{"formula": "La4Ni3O10", "sg": "Cmce", "xc": "r2SCAN+U", "states at the Fermi level [per eV per atom]": 0.11}
{"formula": "La8MgAl7O24", "sg": "Pm-3m", "xc": "r2SCAN", "states at the Fermi level [per eV per atom]": 0.35}
{"formula": "intermetallic Sr2AuZn2", "sg": "No. 12", "xc": "r2SCAN", "states at the Fermi level [per eV per atom]": 0.58}
{"formula": "Na2Cu2TiTe4", "sg": "C2/m", "xc": "r2SCAN+rVV10", "states at the Fermi level [per eV per atom]": 0.14}
{"formula": "potassium cerium sulfide KCe2S4", "sg": "No. 62", "xc": "r2SCAN+rVV10", "states at the Fermi level [per eV per atom]": 1.55}
{"formula": "intermetallic V5MoFe4", "sg": "No. 123", "xc": "r2SCAN", "states at the Fermi level [per eV per atom]": 0.68}
{"formula": "Zr3Cu2Al7", "sg": "R-3m", "xc": "r2SCAN", "states at the Fermi level [per eV per atom]": 0.31}
{"formula": "neodymium zirconium nickel arsenide Nd5Zr3Ni16As12", "sg": "No. 189", "xc": "r2SCAN", "states at the Fermi level [per eV per atom]": 0.50}
{"formula": "La6Sb3P2Se", "sg": "No. 12", "xc": "r2SCAN+rVV10", "states at the Fermi level [per eV per atom]": 0.23}
{"formula": "Ti4C2SbSe", "sg": "P-6m2", "xc": "r2SCAN", "states at the Fermi level [per eV per atom]": 0.45}
{"formula": "calcium zinc silicide CaZn3Si", "sg": "No. 74", "xc": "r2SCAN", "states at the Fermi level [per eV per atom]": 0.28}
{"formula": "intermetallic Tb5Pd2In4", "sg": "No. 55", "xc": "r2SCAN", "states at the Fermi level [per eV per atom]": 0.57}
{"formula": "molybdenum iron silicide MoFeSi", "sg": "No. 216", "xc": "r2SCAN", "states at the Fermi level [per eV per atom]": 0.037}
{"formula": "Nb8Al", "sg": "Fmmm", "xc": "r2SCAN", "states at the Fermi level [per eV per atom]": 0.94}
{"formula": "intermetallic Pd7Zn", "sg": "No. 139", "xc": "r2SCAN", "states at the Fermi level [per eV per atom]": 1.25}
{"formula": "intermetallic Ni2Au2In", "sg": "No. 127", "xc": "r2SCAN", "states at the Fermi level [per eV per atom]": 0.46}